Computed values

Formula, Space group, Case, Method, Result
PrAlH6, R-3m, -, WC, largest on-site spin moment 1.954 Bohr magnetons
TaW₄MoAs₆, "P3m1, No. 156", -0.8% axial strain in the [0001] direction, r2SCAN meta-GGA, lattice parameter a 3.069 Å; cell length c 26.09 Å; mass density 11.41 g/cm3; nearest-neighbor distance averaged over all atoms 2.513 Å; shortest W nearest-neighbour distance 2.506 Å; longest W–X distance (X = first-shell neighbor) 2.537 Å
CoAuCuBi₃, "P3̄m1, No. 164", -, SG4, density of states within about 0.4 eV of the Fermi energy 0.675 states/eV per atom
HfPd₈, "I4/mmm, No. 139", -, WC, density of states within about 0.2 eV of the Fermi energy 0.935 states/eV per atom
KInCl₃, "R3, No. 146", -, HSE06 hybrid DFT, lattice parameter a 7.588 Å; cell length c 19.65 Å; mass density 2.646 g/cm3; nearest-neighbor distance averaged over all atoms 2.713 Å
La3Rh4Ge4, Immm, -, BEEF-vdW, atomic volume 21.0 Å^3/atom
Al₃BAs₄, "R3m, No. 160", -, r2SCAN meta-GGA, calculated min. direct gap 0.659 eV
TaP, I41md, -0.8% uniaxial strain along [110], PET-OMAD-S (machine-learned potential), atomic volume 15.4 Å^3/atom